Calculated properties

trigonal Sn2GeSi5 [P3m1, no. 156] by PBEsol -> density of states within about 0.2 eV of the Fermi level 0.103 states/eV per atom, shear modulus (Hill average) 40.15 GPa, Young's modulus (Hill average) 101.3 GPa, elastic constant C11 123.6 GPa, elastic constant C12 51.24 GPa, elastic constant C13 30.97 GPa
RuNiCuAl2 [I4mm], +2.4% uniaxial strain along [110] by PBEsol -> density of states within about 0.2 eV of the Fermi level 0.458 states/eV per atom, Drude plasma energy (mean over directions) 5.110 eV, resistivity times mean free path, ρλ (mean over directions) 10.33 10⁻¹⁶ Ω m², energy relative to the unstrained cell 5.443 meV/atom, uniaxial stress, positive in tension 5.791 GPa